First-principles data

r2SCAN+rVV10 predicts that the etch step (*N)2SiF2 + H2(g) → (*N)SiHF2 + *NH (H2 breaking the Si-N back bond; once the site has reacted with 1 HF; the site also has a dative bond to *NH2) on β-Si3N4(0001) surface with 6.0 NH2 and 6.0 NH groups per nm² (surface area of 1.50 nm² per cell) has a change in zero-point energy from the adsorbed state to the transition state of 0.08 eV, a zero-point correction to the apparent activation barrier, measured from the separated reactants of 0.15 eV and a zero-point correction to the adsorption energy before reaction of 0.07 eV.